crystal & symmetry & system & method & remark & result \\
\hline
Ti$_{3}$MoCo$_{2}$ & Cmmm, #65 & - & optPBE-vdW & - & calculated energy band gap 0.00 eV \\
H$_{2}$HgNCl & Pmma, #51 & - & r2SCAN+D3(BJ) & - & G$_{H}$ 10.32 GPa; Hill-averaged Young's modulus 28.35 GPa; Poisson's ratio (Hill) 0.374 \\
Au$_{8}$Cu$_{4}$Bi & C2/m, #12 & neutral vacancy on the Au sublattice (VAu) (site 1 of 4), periodic cell with 26 atoms & r2SCAN+SOC & - & density of states within about 0.4 eV of the Fermi energy 0.343 states/eV per atom \\
TlAsTe$_{2}$ & R3m, #160 & neutral Te-on-Tl antisite defect (TeTl), 28-atom supercell, referenced to the pure elements & r2SCAN & - & energy of formation 1.05 eV \\
V$_{3}$PtS$_{7}$Te & R3m, #160 & - & HSE06 & - & maximum site-projected spin moment 1.342 μ_B \\
TiNbMo2Al12 & I4/mmm & neutral Mo-on-Al antisite (next to 8 Al, 2 Nb and 2 Ti), 32-atom cell, from the pure elements & r2SCAN & - & energy of formation 1.60 eV \\
Ca3IrAl3Si2 & P-62m & (10-10) surface, 5.9 Å film & rev-vdW-DF2 & - & density of states within about 0.2 eV of the Fermi energy 1.222 states/eV per atom \\
CoNi3Al4 & Cmmm & Zn substituting for Al, 4.17% Zn & HSE06 & - & density of states within about 0.4 eV of the Fermi energy 0.223 states/eV per atom; spin polarization near the Fermi level -0.09 %; maximum site-projected spin moment 1.465 μ_B \\
MnAl$_{4}$ & I4/m, #87 & (110) slab, 13.2 Å thick layer & TASK & - & calculated energy band gap 0.00 eV \\
CoPt4Ni & P4/mmm & - & PBEsol & - & lowest optical phonon frequency at Γ (imaginary shown as negative) 68.47 1/cm \\
ScAgGe & P$\bar{6}$m2, #187 & - & SG4 & - & density of states within about 0.4 eV of the Fermi energy 0.374 states/eV per atom \\
Co3NiSe7S & Cm & - & PBEsol+DMFT & - & maximum dynamically screened moment of a d shell in the paramagnetic state 0.120 μ_B; largest unscreened (instantaneous) d-shell local moment 1.361 μ_B; mass enhancement m*/m 1.130 \\
Sr$_{2}$PtPd$_{3}$Ga$_{4}$ & P$\bar{4}$m2, #115 & neutral Pt-on-Ga antisite defect (PtGa) (site 1 of 3), 30-atom supercell, referenced to the pure elements & OFR2 & doubtful: it includes the strain energy of another functional's geometry & energy of formation 0.39 eV \\
MnGe2 & I4/mcm & Sb substituting for Ge, 1 in 16 & r2SCAN & - & density of states within about 0.4 eV of the Fermi energy 0.438 states/eV per atom; spin polarization near the Fermi level -21.35 %; total spin magnetic moment of the cell 15.37 μ_B; maximum site-projected spin moment 2.300 μ_B \\
V$_{2}$Mo$_{13}$ & P$\bar{1}$, #2 & (010) slab, 12.7 Å thick layer & PBEsol & - & surface energy per unit area 3.36 J/m² \\
Co$_{4}$PtNi$_{3}$ & Pmma, #51 & neutral vacancy on the Co sublattice (VCo) (site 2 of 2), periodic cell with 32 atoms & r2SCAN & - & mean radial shift ⟨Δr⟩ of the defect's first neighbours (negative if inward) -0.014 Å; largest displacement of a host atom 0.068 Å \\